Simulation summary

According to r2SCAN+U, BaDy$_{2}$MnO$_{5}$ (Pnma) has a conduction-band density-of-states effective mass of 1.9 m_0, a conduction-band effective DOS at 300 K of 6.7e+19 per cm³, a gap to the next-higher conduction band in the same spin channel of 0.51 eV, an effective mass (holes) of 5.4 m_0, a m*$_{DOS}$,h of 7.6 m_0 and an effective density of states in the valence band at 300 K of 5.3e+20 per cm³. At the r2SCAN+rVV10 level, RbGdMnSe$_{3}$ (Cmcm) shows a conduction-band density-of-states effective mass of 4.0 m_0, a conduction-band effective DOS at 300 K of 2e+20 per cm³, a gap to the next-higher conduction band in the same spin channel of 0.02 eV, an effective mass (holes) of 2.9 m_0, a m*$_{DOS}$,h of 4.9 m_0 and an effective density of states in the valence band at 300 K of 2.7e+20 per cm³. At the r2SCAN+U level, CuMg30TiO32 (P4/mmm) shows a conduction-band density-of-states effective mass of 12 m_0, a conduction-band effective DOS at 300 K of 1e+21 per cm³, a gap to the next-higher conduction band in the same spin channel of 0.00 eV, an exchange splitting between the conduction band minima of the two spin channels of 0.60 eV, a m*$_{DOS}$,h of 14 m_0 and an effective density of states in the valence band at 300 K of 1.3e+21 per cm³. At the r2SCAN meta-GGA level, Li$_{5}$AlS$_{4}$ (Pmmn) shows a conduction-band density-of-states effective mass of 0.50 m_0, a conduction-band effective DOS at 300 K of 8.9e+18 per cm³, a gap to the next-higher conduction band of 0.06 eV, an effective mass (holes) of 1.5 m_0, a m*$_{DOS}$,h of 2.5 m_0 and an effective density of states in the valence band at 300 K of 1e+20 per cm³. According to r2SCAN meta-GGA, FrIrF$_{6}$ (C2/m) has a conduction-band density-of-states effective mass of 19 m_0, a conduction-band effective DOS at 300 K of 2.1e+21 per cm³, a gap to the next-higher conduction band in the same spin channel of 0.00 eV, an effective mass (holes) of 20 m_0, a m*$_{DOS}$,h of 14 m_0 and an effective density of states in the valence band at 300 K of 1.3e+21 per cm³. According to r2SCAN+rVV10, Cs$_{4}$HBrCl$_{2}$ (P2/m) has a conduction-band density-of-states effective mass of 1.0 m_0, a conduction-band effective DOS at 300 K of 2.5e+19 per cm³, a gap to the next-higher conduction band of 0.00 eV, an effective mass (holes) of 13 m_0, a m*$_{DOS}$,h of 10 m_0 and an effective density of states in the valence band at 300 K of 8e+20 per cm³. According to r2SCAN meta-GGA, CsAgF$_{5}$ (Immm) has a conduction-band density-of-states effective mass of 2.5 m_0, a conduction-band effective DOS at 300 K of 9.8e+19 per cm³, a gap to the next-higher conduction band in the same spin channel of 1.20 eV, an effective mass (holes) of 0.13 m_0, a m*$_{DOS}$,h of 2.4 m_0 and an effective density of states in the valence band at 300 K of 9.2e+19 per cm³. At the r2SCAN meta-GGA level, K5Y2Si4O13F (P21/m) shows a conduction-band density-of-states effective mass of 0.54 m_0, a conduction-band effective DOS at 300 K of 9.9e+18 per cm³, a gap to the next-higher conduction band of 0.37 eV, an effective mass (holes) of 3.8 m_0, a m*$_{DOS}$,h of 6.0 m_0 and an effective density of states in the valence band at 300 K of 3.7e+20 per cm³. At the r2SCAN meta-GGA level, Na$_{2}$TlAlF$_{6}$ (R3) shows a conduction-band density-of-states effective mass of 0.90 m_0, a conduction-band effective DOS at 300 K of 2.2e+19 per cm³, a gap to the next-higher conduction band of 2.14 eV, an effective mass (holes) of 9.0 m_0, a m*$_{DOS}$,h of 27 m_0 and an effective density of states in the valence band at 300 K of 3.5e+21 per cm³. According to r2SCAN meta-GGA, SrCm$_{2}$O$_{4}$ (Cmcm) has a conduction-band density-of-states effective mass of 0.89 m_0, a conduction-band effective DOS at 300 K of 2.1e+19 per cm³, a gap to the next-higher conduction band in the same spin channel of 0.15 eV, an effective mass (holes) of 8.1 m_0, a m*$_{DOS}$,h of 10 m_0 and an effective density of states in the valence band at 300 K of 8.5e+20 per cm³. At the r2SCAN+rVV10 level, Ca$_{2}$Bi$_{10}$O$_{17}$ (Cm) shows a conduction-band density-of-states effective mass of 1.3 m_0, a conduction-band effective DOS at 300 K of 3.8e+19 per cm³, a gap to the next-higher conduction band of 0.05 eV, an effective mass (holes) of 7.1 m_0, a m*$_{DOS}$,h of 10 m_0 and an effective density of states in the valence band at 300 K of 8.3e+20 per cm³. According to r2SCAN+U, NiGaTeO$_{6}$ (P$\bar{3}$1c) has a conduction-band density-of-states effective mass of 6.6 m_0, a conduction-band effective DOS at 300 K of 4.2e+20 per cm³, a gap to the next-higher conduction band in the same spin channel of 0.00 eV, an effective mass (holes) of 2.0 m_0, a m*$_{DOS}$,h of 2.6 m_0 and an effective density of states in the valence band at 300 K of 1e+20 per cm³. At the r2SCAN meta-GGA level, AgSO$_{3}$ (P2$_{1}$/c) shows a conduction-band density-of-states effective mass of 2.3 m_0, a conduction-band effective DOS at 300 K of 8.5e+19 per cm³, a gap to the next-higher conduction band of 0.62 eV, an effective mass (holes) of 6.1 m_0, a m*$_{DOS}$,h of 10 m_0 and an effective density of states in the valence band at 300 K of 8.2e+20 per cm³. At the r2SCAN meta-GGA level, Cu2MgSiSe2S2 (C2) shows a conduction-band density-of-states effective mass of 0.22 m_0, a conduction-band effective DOS at 300 K of 2.7e+18 per cm³, a gap to the next-higher conduction band of 0.40 eV, an effective mass (holes) of 1.2 m_0, a m*$_{DOS}$,h of 2.0 m_0 and an effective density of states in the valence band at 300 K of 7e+19 per cm³. At the r2SCAN+rVV10 level, NaSrSb (P$\bar{6}$2m) shows a conduction-band density-of-states effective mass of 0.41 m_0, a conduction-band effective DOS at 300 K of 6.5e+18 per cm³, a gap to the next-higher conduction band of 0.33 eV, an effective mass (holes) of 0.52 m_0, a m*$_{DOS}$,h of 0.70 m_0 and an effective density of states in the valence band at 300 K of 1.5e+19 per cm³. At the r2SCAN+rVV10 level, K3Ca2USe6 (C2/m) shows a conduction-band density-of-states effective mass of 7.0 m_0, a conduction-band effective DOS at 300 K of 4.6e+20 per cm³, a gap to the next-higher conduction band in the same spin channel of 0.00 eV, a m*$_{DOS}$,h of 22 m_0, an effective density of states in the valence band at 300 K of 2.6e+21 per cm³ and a separation of the two highest valence bands in the VBM spin channel of 0.30 eV. According to r2SCAN meta-GGA, CuGaCl$_{4}$ (P$\bar{4}$2c) has a conduction-band density-of-states effective mass of 0.51 m_0, a conduction-band effective DOS at 300 K of 9.3e+18 per cm³, a gap to the next-higher conduction band of 0.79 eV, an effective mass (holes) of 16 m_0, a m*$_{DOS}$,h of 9.8 m_0 and an effective density of states in the valence band at 300 K of 7.7e+20 per cm³. At the r2SCAN meta-GGA level, Ba$_{3}$CaPb$_{2}$O$_{6}$ (P$\bar{3}$m1) shows a conduction-band density-of-states effective mass of 0.95 m_0, a conduction-band effective DOS at 300 K of 2.3e+19 per cm³, a gap to the next-higher conduction band of 1.78 eV, an effective mass (holes) of 3.7 m_0, a m*$_{DOS}$,h of 5.6 m_0 and an effective density of states in the valence band at 300 K of 3.3e+20 per cm³. At the r2SCAN meta-GGA level, CuScSeS (C2/m) shows a conduction-band density-of-states effective mass of 3.2 m_0, a conduction-band effective DOS at 300 K of 1.4e+20 per cm³, a gap to the next-higher conduction band of 0.21 eV, an effective mass (holes) of 0.46 m_0, a m*$_{DOS}$,h of 0.55 m_0 and an effective density of states in the valence band at 300 K of 1e+19 per cm³. According to r2SCAN+U, Lu$_{3}$Ni$_{5}$O$_{12}$ (Ia$\bar{3}$d) has a conduction-band density-of-states effective mass of 10 m_0, a conduction-band effective DOS at 300 K of 8.1e+20 per cm³, a gap to the next-higher conduction band in the same spin channel of 0.00 eV, an effective mass (holes) of 5.3 m_0, a m*$_{DOS}$,h of 6.8 m_0 and an effective density of states in the valence band at 300 K of 4.4e+20 per cm³. According to r2SCAN+U, NiTi$_{2}$(PO$_{4}$)$_{3}$ (R$\bar{3}$c) has a conduction-band density-of-states effective mass of 13 m_0, a conduction-band effective DOS at 300 K of 1.1e+21 per cm³, a gap to the next-higher conduction band in the same spin channel of 0.00 eV, an exchange splitting between the conduction band minima of the two spin channels of 0.67 eV, an effective mass (holes) of 8.5 m_0 and a m*$_{DOS}$,h of 6.2 m_0. At the r2SCAN+rVV10 level, C$_{22}$H$_{28}$Cl$_{6}$O$_{2}$Sn$_{2}$ (P$\bar{1}$) shows a conduction-band density-of-states effective mass of 3.5 m_0, a conduction-band effective DOS at 300 K of 1.6e+20 per cm³, a gap to the next-higher conduction band of 0.03 eV, an effective mass (holes) of 6.9 m_0, a m*$_{DOS}$,h of 7.7 m_0 and an effective density of states in the valence band at 300 K of 5.4e+20 per cm³. According to r2SCAN+U, K3UBr6 (P21/c) has a conduction-band density-of-states effective mass of 15 m_0, a conduction-band effective DOS at 300 K of 1.4e+21 per cm³, a gap to the next-higher conduction band in the same spin channel of 0.00 eV, an exchange splitting between the conduction band minima of the two spin channels of 0.11 eV, a m*$_{DOS}$,h of 28 m_0 and an effective density of states in the valence band at 300 K of 3.6e+21 per cm³. According to r2SCAN+rVV10, Rb$_{2}$CdGeCl$_{6}$ (Fm$\bar{3}$m) has a conduction-band density-of-states effective mass of 0.79 m_0, a conduction-band effective DOS at 300 K of 1.8e+19 per cm³, a gap to the next-higher conduction band of 2.59 eV, an effective mass (holes) of 0.61 m_0, a m*$_{DOS}$,h of 2.0 m_0 and an effective density of states in the valence band at 300 K of 7.2e+19 per cm³.